DFT results

YIn2GaO6 (space group R3) / DFT (PBE) / formation enthalpy: -2.08 eV/atom
InAlNSb (space group P-4m2) / PBEsol+D3 (remark: doubtful: it includes the strain energy of another functional's geometry) / formation enthalpy: -0.06 eV/atom